{"compound": "Sc₅As₂ (11-1) surface", "space_group": "C2/c", "method": "r²SCAN", "E_vac − E_F [eV]": 3.22}
{"compound": "Nb₃Si (150) surface", "space_group": "I-4", "method": "r²SCAN", "E_vac − E_F [eV]": 3.89}
{"compound": "ScBC (101) surface", "space_group": "Cmcm", "method": "r²SCAN", "E_vac − E_F [eV]": 3.48}
{"compound": "CaPdPb (30-32) surface", "space_group": "P-62m", "method": "r²SCAN", "E_vac − E_F [eV]": 3.51}
{"compound": "CaSn2Sb2", "space_group": "Cmcm", "system": "(021) surface", "method": "r2SCAN+rVV10", "E_vac − E_F [eV]": 4.48}
{"compound": "RbPb₂Sn₂ (101) surface", "space_group": "I4/mmm", "method": "r2SCAN+rVV10", "E_vac − E_F [eV]": 2.98}
{"compound": "Sc3Ni2Zn9", "space_group": "Immm", "system": "(001) surface, no spin", "method": "r²SCAN", "E_vac − E_F [eV]": 3.58}
{"compound": "Mg₃Ag₂ (001) surface", "space_group": "I4/mmm", "method": "r²SCAN", "E_vac − E_F [eV]": 3.36}
{"compound": "ScHf₆N (001) surface", "space_group": "C2/c", "method": "r²SCAN", "E_vac − E_F [eV]": 3.20}
{"compound": "NbW₂Mo₈ (110) surface", "space_group": "C2/m", "method": "r²SCAN", "E_vac − E_F [eV]": 3.91}
{"compound": "Cr₂AlC MAX phase (10-10) surface", "space_group": "P6₃/mmc", "method": "r²SCAN", "E_vac − E_F [eV]": 4.45}
{"compound": "Zr5Os", "space_group": "C2/m", "system": "(101) surface", "method": "r²SCAN", "E_vac − E_F [eV]": 3.95}
{"compound": "Cu₂Te₃ (111) surface", "space_group": "C2/m", "method": "r2SCAN+rVV10", "E_vac − E_F [eV]": 4.83}
{"compound": "YNi₂B₂C (213) surface", "space_group": "I4/mmm", "system": "spin polarisation off", "method": "r²SCAN", "E_vac − E_F [eV]": 3.66}
{"compound": "Rh₂ZrSi (111) surface", "space_group": "Pnma", "method": "r²SCAN", "E_vac − E_F [eV]": 4.19}
{"compound": "Li2Cu3", "space_group": "P-1", "system": "(001) surface", "method": "r²SCAN", "E_vac − E_F [eV]": 3.28}
{"compound": "Heusler Ni2MnSb", "space_group": "Fm-3m", "system": "(211) surface", "method": "r²SCAN", "E_vac − E_F [eV]": 4.37}
{"compound": "AuCu3-type YTl3", "space_group": "Pm-3m", "system": "(211) surface", "method": "r²SCAN", "E_vac − E_F [eV]": 3.70}
{"compound": "TaMo₃ (112) surface", "space_group": "Immm", "method": "r²SCAN", "E_vac − E_F [eV]": 4.57}
{"compound": "Ga3Se", "space_group": "R-3m", "system": "(10-11) surface", "method": "r2SCAN+rVV10", "E_vac − E_F [eV]": 4.43}
{"compound": "Nb₅Te₄ (110) surface", "space_group": "I4/m", "method": "r²SCAN", "E_vac − E_F [eV]": 4.06}
{"compound": "Nb₂Mn₃Ir (10-10) surface", "space_group": "P6₃/mmc", "method": "r²SCAN", "E_vac − E_F [eV]": 4.02}
{"compound": "Hf₂ZrO (130) surface", "space_group": "Cmmm", "method": "r²SCAN", "E_vac − E_F [eV]": 4.22}
{"compound": "Sc₄BS₃ (201) surface", "space_group": "Cmmm", "method": "r²SCAN", "E_vac − E_F [eV]": 3.30}
{"compound": "ScTi₄N₅ (001) surface", "space_group": "I4/m", "method": "r²SCAN", "E_vac − E_F [eV]": 2.54}
{"compound": "ScVB₄ (11-24) surface", "space_group": "P6/mmm", "method": "r²SCAN", "E_vac − E_F [eV]": 4.05}
{"compound": "Mg₇Tl₂ (2-1-11) surface", "space_group": "P-31m", "method": "r²SCAN", "E_vac − E_F [eV]": 3.73}
{"compound": "Y6As5", "space_group": "C2/m", "system": "(131) surface", "method": "PBEsol", "E_vac − E_F [eV]": 3.56}
{"compound": "CaAg6Ge2", "space_group": "P4/mmm", "system": "(112) surface", "method": "r2SCAN+rVV10", "E_vac − E_F [eV]": 4.33}
{"compound": "Hf₃GaC₂ (10-10) surface", "space_group": "P6₃/mmc", "method": "r²SCAN", "E_vac − E_F [eV]": 3.64}
{"compound": "Hf₅O₂ (001) surface", "space_group": "C2/c", "method": "r²SCAN", "E_vac − E_F [eV]": 3.12}
{"compound": "Cu₅Sn (11-1) surface", "space_group": "C2/m", "method": "r²SCAN", "E_vac − E_F [eV]": 4.40}